Compound	Symmetry	Case	Functional	Result
tetragonal HfNbO4	I41/amd, No. 141	-	MACE-MPA-0 (machine-learned potential)	formation enthalpy -3.03 eV atom⁻¹
Bi3SbTe6	-	freestanding sheet	DFT-PBEsol	VBM depth below vacuum 5.22 eV
rhombohedral CaNiH3	R-3m, No. 166	Ti_Ca center, 1 in 7	DFT-PBEsol	near-Fermi-level density of states (DOS, window half-width ≈ 0.4 eV) 0.215 states/eV per atom; spin polarisation in the vicinity of the Fermi level 13.88 %
hexagonal NbS2	P63/mmc, No. 194	freestanding sheet, 2 layers	DFT-PBE	work function 6.18 eV